Simulation summary

## PtSSe-on-SnS$_2$ heterobilayer at a fractional upper-layer shift of 1/6 of the long unit-cell diagonal from the AbC CaB registry, PtSSe ordered Se-Pt-S bottom to top, stacking written bottom to top (capitals = anions), both layers on one strained lattice, AbC AbC at 1/3
r²SCAN+rVV10 results
remark: not checked against measurements
energy relative to AbC AbC stacking: 47.22 meV per unit cell
interlayer spacing between the facing atomic planes: 3.528 Å
electrostatic potential step (vacuum above minus below): -783.3 mV

## AlP [F-43m], under [100] uniaxial tensile stress
r²SCAN results
remark: on a k-mesh that may miss the band edges
theoretical band gap (at 27.5% tensile strain): 0.34 eV
theoretical band gap (at 30% tensile strain): 0.08 eV